When intralayer interstitial W in free-standing monolayer WSe$_{2}$ (2H phase) is calculated with HSE06, the q at E$_{F}$ = E$_{VBM}$ + E$_{g}$/2 is 0.00 e, the highest stable charge state is 1 e and the lowest accessible stable charge state q is -1 e.
When intralayer interstitial Co in free-standing monolayer MoTe$_{2}$ (2H phase) is calculated with r2SCAN+rVV10, the q at E$_{F}$ = E$_{VBM}$ + E$_{g}$/2 is 0.00 e.